{"formula": "orthorhombic In2Al3P5 (indium aluminum phosphide)", "sg": "Imm2, no. 44", "case": "(100)-oriented surface, slab thickness = 4.0 Å", "xc": "PBEsol", "ionization energy [eV]": 5.84}
{"formula": "(11-20)-oriented rhombohedral GaBSb2 surface", "sg": "R3m, no. 160", "case": "slab thickness = 4.0 Å", "xc": "PBEsol", "ionization energy [eV]": 4.92}
{"formula": "Si3H", "case": "2D form, Cl substituted for the outermost H atoms", "xc": "vdW-DF2", "ionization energy [eV]": 5.97}
{"formula": "monoclinic Cu2InAlO4 (copper indium aluminum oxide)", "sg": "C2/m, no. 12", "case": "(010)-oriented surface, slab thickness = 4.6 Å", "xc": "PBEsol", "ionization energy [eV]": 4.71}
{"formula": "(11-20)-oriented wurtzite AlAs surface", "case": "slab thickness = 10.0 Å", "measured": "AlAs (F-43m): ionisation energy = 6 eV", "xc": "PBEsol", "ionization energy [eV]": 5.47}
{"formula": "tetragonal InGaN2 (indium gallium nitride)", "sg": "I-42d, no. 122", "case": "(110)-oriented surface, slab thickness = 3.4 Å", "xc": "PBE", "ionization energy [eV]": 5.53}
{"formula": "(100)-oriented monoclinic Ag2AlGaAs2I2 surface", "sg": "C2, no. 5", "case": "slab thickness = 6.1 Å", "xc": "HSE06@PBE", "ionization energy [eV]": 5.17}
{"formula": "orthorhombic YScInN3 (yttrium scandium indium nitride)", "sg": "Imm2, no. 44", "case": "(010)-oriented surface, slab thickness = 7.1 Å", "xc": "PBE", "ionization energy [eV]": 3.88}
{"formula": "WSSe", "sg": "P-3m1", "case": "sheet, 5 layers", "xc": "vdW-DF-cx", "remark": "doubtful", "ionization energy [eV]": 4.60}
{"formula": "Zn2SSe", "sg": "Pmc21", "case": "(010) surface, 6.8 Å film", "xc": "LDA", "ionization energy [eV]": 5.94}
{"formula": "orthorhombic In2AlN3 (indium aluminum nitride)", "sg": "Imm2, no. 44", "case": "(010)-oriented surface, slab thickness = 10.2 Å", "xc": "revTPSS", "ionization energy [eV]": 5.02}
{"formula": "3C-SiC", "sg": "F-43m", "case": "(110) surface, 10.8 Å film, hydrogen-capped", "xc": "r2SCAN", "ionization energy [eV]": 5.28}